First-principles data

crystal  symmetry  functional  result
TiIr4Zn3  I4/mmm  r²SCAN  interband ε2 (3 eV) 22; interband ε2 (5 eV) 9.8
Ag5Al4  P-1  r²SCAN  plasma frequency 5.92 eV; rms Fermi velocity 10.7 ×10⁵ m/s; resistivity times mean free path 16.2 ×10⁻¹⁶ Ω m²; lowest plasma frequency 5.64 eV; highest plasma frequency 6.30 eV; resistivity times mean free path along best axis 15.2 ×10⁻¹⁶ Ω m²
Rb2KWF6  Fm-3m  r²SCAN+U  energy of formation -2.87 eV per atom
Y10Mg3Ru  P6_3/mmc  r²SCAN  states at the Fermi level 0.91 per eV per atom
BaPd2Sb2  I4/mmm  r²SCAN+rVV10  volume 24.4 Å³ per atom
Ho3Pt4  R-3  r²SCAN  electrons per atom (filled shells, Ho 5d) 2.0; band centre from the Fermi level (filled shells, Ho 5d) -3.28 eV; electrons per atom (filled shells, Pt 5d) 9.0; band centre from the Fermi level (filled shells, Pt 5d) -3.34 eV
Pd5P  C2/m  r²SCAN  resistivity times mean free path along worst axis 14.2 ×10⁻¹⁶ Ω m²
Mg2Rh5AlB2  P4/mbm  r²SCAN  nearest neighbours (Rh–B) 2.14 Å; nearest neighbours (Rh–Al) 2.56 Å; nearest neighbours (Mg–B) 2.61 Å
La2ScSbO7  Imma  r²SCAN  electrons per atom (filled shells, Sb 5s) 0.7; band centre from the valence band top (filled shells, Sb 5s) -7.88 eV; electrons per atom (filled shells, Sb 5p) 1.1; band centre from the valence band top (filled shells, Sb 5p) -4.53 eV; electrons per atom (filled shells, O 2p) 4.9; band centre from the valence band top (filled shells, O 2p) -2.08 eV
MgTa2Ru3  P4/mmm  r²SCAN  field gradient Vzz (Mg) -0.20 ×10²¹ V/m²; field gradient's asymmetry (Mg) 0.00; quadrupole coupling size (Mg) 0.966 MHz; highest NQR line (Mg) 0.290 MHz; field gradient Vzz (Ta) 8.26 ×10²¹ V/m²; field gradient's asymmetry (Ta) 0.00
CrFe4Co  P4/mmm  r²SCAN  unscreened plasma energy of free electrons 4.13 eV; least unscreened plasma energy over polarisations 3.55 eV; lowest plasmon 7.02 eV; sunlight absorbed by an opaque piece 40 %; daylight through a 10 nm film 18 %; width of hyperbolic range 0.00 eV
AgZn2AlS4  I-42m  GW (G₀W₀@r²SCAN)  calculated band gap 3.39 eV